DFT results

Crystal	Functional	Remark	Adsorption energy from the free atom (negative if bound) [eV]
B adatom on Au(111)	RPBE	not checked against measurements	-4.343
single bismuth adatom on the silicon (100)-(2×1) surface with one chlorine atom bonded to every dimer atom	HSE06+D3(BJ)//r²SCAN+rVV10	the same calculation in r2SCAN+rVV10 missed its lab check on metal adatoms; the adatom is metastable, as it's lower once it enters or rearranges the surface	-0.253
Zn adatom on Rh(111)	RPBE	the same calculation in r2SCAN+rVV10 missed its lab check on metal adatoms	-1.234
a single Au adatom on Mo(110) under 3% of biaxial compression	r²SCAN+rVV10	this method missed its lab check on metal adatoms	-4.109
Re adatom on Al(111)	PBEsol	the same calculation in r2SCAN+rVV10 missed its lab check on metal adatoms; the adatom is metastable, as it's lower once it enters or rearranges the surface; functionals disagree on its spin	-5.088